Computed values

Within rev-vdW-DF2, Si2H6* → SiH3SiH2* + H* on Co/Si-terminated CoSi(100) with 1.9 (EtCp) per nm² already adsorbed (A = 1.56 nm²) (remark: not checked against measurements; it may split as it lands) is found to have a reaction energy (each species adsorbed separately) of -0.41 eV. Within r2SCAN+rVV10//rev-vdW-DF2, the TiSi(210) surface reaction Si3H8* → SiH3SiHSiH3* + H* (Si-terminated slab, cell edges b < c < a) (remark: not checked against measurements; an adsorbate has partly split) is found to have a reaction energy (each species adsorbed separately) of -0.49 eV. Within rev-vdW-DF2, the conversion of adsorbed Rh(CH2CHCH2) and adsorbed oxygen into adsorbed Rh(CH2CHCH) and adsorbed OH on Rh(100) (remark: this method puts whole depositions too far uphill) is found to have a reaction energy (each species adsorbed separately) of -0.14 eV. The reaction O-H* + O-Zr(C5H5)(NMe2)2* → (O)2Zr(C5H5)(NMe2)* + HNMe2 (later ligand exchange; following O-H* + ZrCp(NMe2)3 → O-Zr(C5H5)(NMe2)2* + HNMe2; the grafted Zr is bonded to one O of the surface) on dimerized silicon (100)-(2×1) whose dimers each carry one hydrogen atom and one OH group, the latter always on the same side of the row (simulation cell of area 1.18 nm²) was studied in RPBE//r2SCAN+rVV10 (remark: not checked against measurements; may be largely strain), where its reaction energy (to the separated products) equals -0.57 eV, its reaction energy (to the adsorbed products, before desorption) equals -0.31 eV and its desorption energy of the gaseous product equals -0.26 eV.